First-principles data

Task: estimate the DFT-LDA result for PbSe₃ in No. 11.
Answer: lowest q = 0 optical phonon frequency ν_opt (minus sign if imaginary) 33.87 cm^-1

Task: estimate the HSE06+D3 result for C8H6N2O2S4 in P-1 (at 1.5 GPa).
Answer: calculated min. direct gap 1.829 eV